- rutile TiO$_{2}$, $\mathrm{Ir_{Ti}}$ defect, charge +1, spin 1, about D2h symmetry, nucleus: O with 3 Ti at 1.88 to 1.99 Å, 5.39 Å from the atom with the most spin, mean of 4 alike: PBEsol on HSE06 geometries a$_{iso}$(¹⁷O) -0.19 MHz, anisotropic ¹⁷O hyperfine coupling constant b (A∥ = a + 2b) -0.47 MHz, local spin population from Voronoi analysis 0.006 electrons